Computed values

Q: What does CCSD(T)//ωB97X-D3(BJ) give for the gas-phase ion-pair formation e⁻ + Si(SiMe3)F3 → SiF3⁻ + SiMe3⁺ + e⁻ (remark: not checked against measurements)?
A: The thermodynamic threshold (T = 0 K) is 7.64 eV.

Task: estimate the B2GP-PLYP-D3(BJ)//ωB97X-D3(BJ) result for the gas-phase dissociative ionization e⁻ + MnCp(CO)2(PH3) → MnCp(CO)2⁺ + PH3 + 2 e⁻ (remark: not checked against measurements; the double hybrid and the other functionals disagree; a ground state's spin is unsure).
Answer: thermodynamic threshold (T = 0 K) 9.76 eV

Task: estimate the r²SCAN-D4//ωB97X-D3(BJ) result for the gas-phase dissociative ionization e⁻ + V(NtBu)Br3 → VBr3⁺ + NtBu + 2 e⁻ (remark: not checked against measurements; the double hybrid and the other functionals disagree).
Answer: thermodynamic threshold (T = 0 K) 12.75 eV

Task: estimate the r²SCAN-D4//ωB97X-D3(BJ) result for the gas-phase dipolar dissociation e⁻ + MoCl5(thf) → MoCl5⁻ + THF⁺ + e⁻ (thf: tetrahydrofuran) (remark: not checked against measurements).
Answer: thermodynamic threshold (T = 0 K) 5.90 eV

Task: estimate the r²SCAN-D4//ωB97X-D3(BJ) result for the gas-phase dissociative ionization e⁻ + Sc(NEtMe)2(OH) → Sc(NEtMe)(OH)⁺ + NEtMe + 2 e⁻ (remark: not checked against measurements).
Answer: thermodynamic threshold (T = 0 K) 8.69 eV

Q: What does PBE0-D3(BJ)//ωB97X-D3(BJ) give for the gas-phase ion-pair formation e⁻ + Ge(NH2)(dmamp) → Ge(NH2)⁻ + dmamp⁺ (rearranged) + e⁻ (dmamp: 1-dimethylamino-2-methyl-2-propoxo) (remark: not checked against measurements)?
A: The thermodynamic threshold (T = 0 K) is 8.49 eV.

Task: estimate the r²SCAN-D4//ωB97X-D3(BJ) result for the gas-phase dissociative ionization e⁻ + Ti(OMe)3(OSiMe3) → Ti(OMe)2(OSiMe3) + OCH3⁺ (rearranged) + 2 e⁻ (remark: not checked against measurements).
Answer: thermodynamic threshold (T = 0 K) 11.55 eV

Task: estimate the r²SCAN-D4//ωB97X-D3(BJ) result for the gas-phase dissociative ionization e⁻ + NbO(OH)(OiPr)2 → Nb(OH)(OiPr)2 + O⁺ + 2 e⁻ (remark: not checked against measurements; a ground state's spin is unsure).
Answer: thermodynamic threshold (T = 0 K) 21.80 eV

Task: estimate the CCSD(T)//ωB97X-D3(BJ) result for the gas-phase ion-pair formation e⁻ + BMe2(dmae) → BMe2⁺ + dmae⁻ + e⁻ (dmae: 2-dimethylaminoethoxo) (remark: not checked against measurements).
Answer: thermodynamic threshold (T = 0 K) 10.33 eV

Task: estimate the B2GP-PLYP-D3(BJ)//ωB97X-D3(BJ) result for the gas-phase dissociative ionization e⁻ + Fe(CO)4(PF3) → Fe(CO)3(PF3)⁺ + CO + 2 e⁻ (remark: not checked against measurements; the double hybrid and the other functionals disagree; a ground state's spin is unsure).
Answer: thermodynamic threshold (T = 0 K) 11.06 eV

Task: estimate the CCSD(T)//ωB97X-D3(BJ) result for the gas-phase dissociative ionization e⁻ + SnH(NMe2)2 → SnH(NMe2)⁺ + NMe2 + 2 e⁻ (remark: not checked against measurements).
Answer: thermodynamic threshold (T = 0 K) 8.87 eV

Task: estimate the ωB97M-V//ωB97X-D3(BJ) result for the gas-phase dissociative electron attachment e⁻ + Se(NH2)(OtBu) → Se(NH2) + OtBu⁻ (remark: not checked against measurements).
Answer: thermodynamic threshold (T = 0 K) 0.48 eV

Task: estimate the PBE0-D3(BJ)//ωB97X-D3(BJ) result for the gas-phase dissociative ionization e⁻ + ScCl2(OtBu) → ScCl(OtBu)⁺ + Cl + 2 e⁻ (remark: not checked against measurements).
Answer: thermodynamic threshold (T = 0 K) 11.36 eV

Task: estimate the PBE0-D3(BJ)//ωB97X-D3(BJ) result for the gas-phase dissociative electron attachment e⁻ + Ge(NH2)(dmamp) → Ge(NH2)⁻ + dmamp (dmamp: 1-dimethylamino-2-methyl-2-propoxo) (remark: not checked against measurements).
Answer: thermodynamic threshold (T = 0 K) 3.64 eV

Task: estimate the B2GP-PLYP-D3(BJ)//ωB97X-D3(BJ) result for the gas-phase dissociative ionization e⁻ + AsMe2(NEtMe) → AsMe(NEtMe) + CH3⁺ + 2 e⁻ (remark: not checked against measurements).
Answer: thermodynamic threshold (T = 0 K) 12.30 eV

Task: estimate the PBE0-D3(BJ)//ωB97X-D3(BJ) result for the gas-phase ion-pair formation e⁻ + Me2S2 → SMe⁺ (rearranged) + SMe⁻ + e⁻ (parent molecule: dimethyl disulfide) (remark: not checked against measurements).
Answer: thermodynamic threshold (T = 0 K) 9.02 eV

Task: estimate the r²SCAN-D4//ωB97X-D3(BJ) result for the gas-phase dipolar dissociation e⁻ + YCl3(thf) → YCl3⁻ + THF⁺ + e⁻ (thf: tetrahydrofuran) (remark: not checked against measurements).
Answer: thermodynamic threshold (T = 0 K) 8.89 eV

Task: estimate the r²SCAN-D4//ωB97X-D3(BJ) result for the gas-phase ion-pair formation e⁻ + B(NMe2) → B⁻ + NMe2⁺ (rearranged) + e⁻ (remark: not checked against measurements).
Answer: thermodynamic threshold (T = 0 K) 10.39 eV

Q: What does ωB97M-V//ωB97X-D3(BJ) give for the gas-phase dissociative ionization e⁻ + Cu(nacnac)(NCMe) → Cu(NCMe) + nacnac⁺ (rearranged) + 2 e⁻ (NCMe: acetonitrile, nacnac: N,N'-dimethyl-2,4-pentanediiminato) (remark: not checked against measurements)?
A: The thermodynamic threshold (T = 0 K) is 8.37 eV.

Q: What does B2GP-PLYP-D3(BJ)//ωB97X-D3(BJ) give for the gas-phase ion-pair formation e⁻ + SeCl(NiPr2) → Se(NiPr2)⁺ + Cl⁻ + e⁻ (remark: not checked against measurements)?
A: The thermodynamic threshold (T = 0 K) is 6.13 eV.

Task: estimate the PBE0-D3(BJ)//ωB97X-D3(BJ) result for the gas-phase dissociative ionization e⁻ + WCl5(NHtBu) → WCl4(NHtBu)⁺ + Cl + 2 e⁻ (remark: not checked against measurements).
Answer: thermodynamic threshold (T = 0 K) 9.82 eV

Task: estimate the B2GP-PLYP-D3(BJ)//ωB97X-D3(BJ) result for the gas-phase dissociative electron attachment e⁻ + ScCl2(OtBu) → ScCl(OtBu) + Cl⁻ (remark: not checked against measurements).
Answer: thermodynamic threshold (T = 0 K) 1.77 eV

Task: estimate the B2GP-PLYP-D3(BJ)//ωB97X-D3(BJ) result for the gas-phase dissociative ionization e⁻ + TeCl(OtBu) → Te(OtBu) + Cl⁺ + 2 e⁻ (remark: not checked against measurements).
Answer: thermodynamic threshold (T = 0 K) 15.57 eV

Task: estimate the PBE0-D3(BJ)//ωB97X-D3(BJ) result for the gas-phase dissociative ionization e⁻ + BCpMe2 → BCpMe + CH3⁺ + 2 e⁻ (remark: not checked against measurements).
Answer: thermodynamic threshold (T = 0 K) 13.84 eV